Within HSE06, Be3Te4Zn (#121) is found to have a computed E_g of 2.8 eV. Within Boltzmann equation in PET-MAD, on a structure that the potential relaxed and DFT didn't, K2Na3TlO4 (Pmc21) (temperature: 300) is found to have a direction-averaged lattice thermal conductivity at 300 K from the phonon BTE with a machine-learning interatomic potential of 1.04 W m⁻¹ K⁻¹, a largest principal value of the lattice thermal conductivity tensor at 300 K (machine learning interatomic potential, phonon BTE) of 1.25 W m⁻¹ K⁻¹, a lattice contribution to the thermal conductivity at 300 K, minimized over direction (Boltzmann equation, ML interatomic potential) of 0.75 W m⁻¹ K⁻¹, a lattice thermal conductivity anisotropy ratio κ_max/κ_min at 300 K (BTE, machine-learned potential) of 1.65, a MLIP-BTE average κ_lat at 300 K with no isotope scattering of 1.04 W m⁻¹ K⁻¹ and a mean relative phonon linewidth at 300 K (BTE, machine-learning potential) of 4.9 %.